{"compound": "clean Ru(0001) surface", "system": "reaction TiCl4 → TiCl3* + Cl* at a full inhibitor layer of aniline (bound by aniline → C6H6N* + ½ H2; 1.9 per nm²), 1.57 nm² cell", "method": "r2SCAN+rVV10", "Bader net atomic charge of the reacting Ru at the saddle point [e]": 0.08, "Bader net atomic charge of the reacting Ti at the saddle point [e]": 1.70, "Bader net atomic charge of the reacting Cl at the saddle point [e]": -0.60}